r2SCAN meta-GGA gives GaAl3N3Sb (space group Cm, #8) a formation enthalpy of -0.7 eV atom⁻¹.